According to DFT (r2SCAN), an O atom (bonded to 2 Ga and 1 Zn; to 1 In, 2 Ga and 1 Zn without the defect; 2.83 Å from the defect) at interstitial H (charge -1; as a hydroxyl; nearest metals In at 2.6 Å, Zn at 2.6 Å, Ga at 3.0 Å, Ga at 3.0 Å and Ga at 3.1 Å) in low-density amorphous InGaZnO4 (5.24 g/cm³) (remark: not checked against measurements; a learned potential made the glass; metals trap two of the electrons, and in HSE06 such forms are almost never as stable as charge +1; without the cell's charged background, about 0.2 eV higher per unit of positive charge; with the core hole its sign may differ) has an initial-state contribution to the O 1s binding energy shift from the average over O atoms in the defect-free film of -0.74 eV and an initial-state O 1s core-level binding energy shift relative to the same atom in the defect-free structure of -0.54 eV.